Ti6TaPd9 [P4/mmm] by r2SCAN meta-GGA -> G 36 GPa, Young's modulus of elasticity 100 GPa
Ti14Sr17O45 [Pmm2] by r²SCAN+U -> volume per atom 13.0 Å³/atom
SnCs2TeS4 [I4/mcm] by r²SCAN+rVV10 -> G 12 GPa, Young's modulus of elasticity 32 GPa
Sn3Ga5In7Zr5 [F222] by r2SCAN meta-GGA -> net magnetic moment μ 0.00 Bohr magnetons per atom
Lu2LaO3N [Pnma] by r2SCAN meta-GGA -> bulk modulus 140 GPa
AlNiCoZr [F-43m] by r2SCAN meta-GGA -> net magnetic moment μ 0.50 Bohr magnetons per atom
YRbO2 [R-3m] by HSE06 hybrid DFT -> computed smallest direct gap 5.34 eV, computed band gap in the presence of spin-orbit coupling 5.14 eV
Mn2Ga5 [P4/mbm], (210) surface by r2SCAN meta-GGA -> surface energy per unit area 0.98 J/m²